Computed values

compound & symmetry & theory & bulk modulus B$_0$ [GPa] \\
\hline
Sc$_2$BiSbO$_8$ & No. 65 & r2SCAN & 179 \\